Computed values

| crystal | space group | functional | computed band gap [eV] |
|---|---|---|---|
| HfSnSe2Te2 | Cm | HISS | 0.00 |